Compound & Symmetry & System & Method & Remark & Result \\
\hline
rhombohedral GaAl$_4$N$_3$As$_2$ & #160 & - & DFT (LDA) & - & density of electronic states g(E) within roughly 0.2 eV on either side of the Fermi level 0.241 states/eV per atom \\
cubic Ti$_3$GaC & #221 & - & SG4 & - & isotropic Poisson ratio (VRH) 0.233; polycrystalline longitudinal sound velocity 7.595 km/s; polycrystalline shear wave velocity 4.481 km/s; Debye temperature from elastic wave velocities 613.4 K \\
zinc-blende MgSe & F-43m & +1.2% biaxial strain in the (001) plane & DFT-PBEsol & - & min. optical phonon freq. at Γ (imag. as negative) 264.8 cm⁻¹; lattice thermal conductivity (κ$_{xx}$ + κ$_{yy}$ + κ$_{zz}$)/3 at 300 K 18.70 W m⁻¹ K⁻¹; phonon thermal conductivity κ$_{ph}$ in the plane normal to c at 300 K 18.70 W m⁻¹ K⁻¹; phonon thermal conductivity along the c-axis at 300 K 18.68 W m⁻¹ K⁻¹; directionally averaged lattice thermal conductivity at 300 K without isotope scattering 20.04 W m⁻¹ K⁻¹ \\
tetragonal Zr$_2$TiSb & #123 & - & SevenNet-l3i5 (machine-learned potential) & - & min. optical phonon freq. at Γ (imag. as negative) 46.32 cm⁻¹ \\
cubic SrErIr$_4$ & #216 & - & DFT-r2SCAN & - & incompressibility 188 GPa \\
rhombohedral InAl$_7$As$_5$P$_3$ & #160 & - & PET-OMat-S+D3(BJ) (machine-learned potential) & - & incompressibility 75 GPa \\
monoclinic Ag$_2$In$_2$TeSe$_3$ & #5 & - & DFT-HSE06 & - & theoretical bandgap 0.94 eV \\
CsRbPdCl4 & Pmmm & - & DFT-PBEsol & - & static dielectric constant κ 5.0 \\
monoclinic MgCdH$_2$O$_2$F$_2$ & #6 & - & DFT-r2SCAN & - & theoretical density 4.299 g cm⁻³; mean NN distance 1.469 Å; length of lattice vector a 4.740 Å; unit cell dimension b 3.217 Å; c-axis lattice parameter 5.289 Å; β angle of the conventional unit cell 90.47 deg \\
hexagonal Sr$_2$ZnCuAs$_2$ & #187 & - & SCAN & - & density of electronic states g(E) within roughly 0.2 eV on either side of the Fermi level 0.396 states/eV per atom \\
Ba2BiTaO6 & R-3 & - & DFT-r2SCAN & - & V/N 15.8 Å³ per atom \\
tetragonal B$_5$N$_4$As & #82 & - & DFT-PBEsol & - & V/N 7.2 Å³ per atom \\
trigonal SrHfNb$_2$O$_8$ & #164 & at the lattice parameters of SrHfV$_2$O$_8$ & DD-r²SCANH & - & theoretical bandgap 7.12 eV \\
monoclinic InGaAlP$_3$ & #8 & - & DFT-PBEsol & without LO-TO splitting & top zone-centre optical mode 424 cm⁻¹ \\
orthorhombic LaRh$_2$Pt$_3$ & #65 & - & DFT-r2SCAN & - & V/N 18.1 Å³ per atom \\
orthorhombic Ta$_3$Nb$_3$Ir$_2$ & #25 & - & DFT-PBEsol & - & electron-phonon resistivity at 300 K 32.4 uOhm cm \\
KRbI2O6 & Pm & - & MS0 & - & V/N 18.3 Å³ per atom \\
rhombohedral hexaboron monoxide & #166 & under 2 GPa & DFT-PBEsol & without LO-TO splitting & top zone-centre optical mode 1163 cm⁻¹ \\
trigonal SrPbCu$_2$O$_2$Se$_2$ & #156 & - & DFT-HSE06 & - & density of electronic states g(E) within roughly 0.2 eV on either side of the Fermi level 0.508 states/eV per atom \\
orthorhombic AgTlTe & #63 & - & DFT (LDA) & doubtful & theoretical direct gap E$_g$,dir 0.524 eV \\
tetragonal RbAuS$_2$ & #127 & - & mTASK & - & theoretical bandgap 1.94 eV \\
orthorhombic WTaRuNi & #47 & - & DFT-r2SCAN & - & electron-phonon coupling constant λ 0.512; mean free path l$_e$ of conduction electrons at 300 K 5.708 nm \\
tetragonal Cu$_2$CoI$_4$ & #121 & - & DFT-HSE06 & - & net spin moment 0.00 μB per atom \\
tetragonal CuGaZn & #129 & - & DFT-PBEsol & - & bulk resistivity × MFP, c direction 9.146 10⁻¹⁶ Ω m² \\